[DFT (r2SCAN)] an extra O atom in amorphous W50Si20N30, in one cell, at the most stable site, with nearby atoms W 1.94, W 1.96, W 2.01 Å away (remark: a learned potential made the glass): vibrational frequency of O in the fixed host (lowest of three modes) = 377 cm⁻¹, vibrational frequency of O in the fixed host (middle of three modes) = 557 cm⁻¹, vibrational frequency of O in the fixed host (highest of three modes) = 737 cm⁻¹
[rev-vdW-DF2] transition state for diffusion of O into the Si-terminated C49-TiSi2(021) surface, axes a < c < b, the most weakly bound atom of an adsorbed layer of 9.8 O atoms/nm² (8 per cell), with the others left on the surface, between its most stable site up to 2.37 Å deep and that 2.37 to 4.73 Å deep (remark: the real surface would probably be partly covered by its own adatoms; the layer reconstructs the surface, and other reconstructions may be lower; a whole plane shifted sideways, so it may depend on the slab's size): vibrational frequency of O in the fixed host (lower of two modes across the path) = 358 cm⁻¹, vibrational frequency of O in the fixed host (higher of two modes across the path) = 607 cm⁻¹
[DFT (r2SCAN)] additional O atom in a-TiSi, one structural model, energetically preferred site, distances to Ti: 1.99, 2.01, 2.01, 2.03 Å (remark: a most stable site has a host atom moved to another place, and a lower one may have been missed; a learned potential made the glass): vibrational frequency of O in the fixed host (lowest of three modes) = 265 cm⁻¹, vibrational frequency of O in the fixed host (middle of three modes) = 475 cm⁻¹, vibrational frequency of O in the fixed host (highest of three modes) = 510 cm⁻¹
[rev-vdW-DF2] the transition state for diffusion of O into the Ni/Si-terminated NiSi(010) surface, axes b < a < c, the most weakly bound atom of an adsorbed layer of 10.4 O atoms/nm² (6 per cell), with the others left on the surface, between its most stable site up to 2.15 Å deep and that 2.15 to 4.3 Å deep: vibrational frequency of O in the fixed host (lower of two modes across the path) = 492 cm⁻¹, vibrational frequency of O in the fixed host (higher of two modes across the path) = 669 cm⁻¹
[rev-vdW-DF2] interstitial O in the Ru(10-11) subsurface, most favorable subsurface site in the 2.15–4.3 Å depth range for the most weakly adsorbed atom at a coverage of 10.6 O atoms per nm² (7 per supercell), the rest left on the surface: vibrational frequency of O in the fixed host (lowest of three modes) = 586 cm⁻¹, vibrational frequency of O in the fixed host (middle of three modes) = 611 cm⁻¹, vibrational frequency of O in the fixed host (highest of three modes) = 732 cm⁻¹